At the HSE06 level, rhombohedral Mo<sub>2</sub>SiO<sub>5</sub> in R32, #155 shows a formation energy per atom of -2.2 eV per atom.

According to r²SCAN+rVV10, monoclinic tantalum nitride TaN<sub>2</sub> in C2/m, #12 has a formation energy per atom of -1.1 eV per atom.

At the r2SCAN level, cubic platinum zinc silicide PtZnSi in F-43m, #216 shows a formation energy per atom of -0.5 eV per atom.

According to r2SCAN, trigonal intermetallic ZrTa<sub>3</sub>Fe<sub>7</sub>Co in P3m1, #156 has a formation energy per atom of -0.1 eV per atom.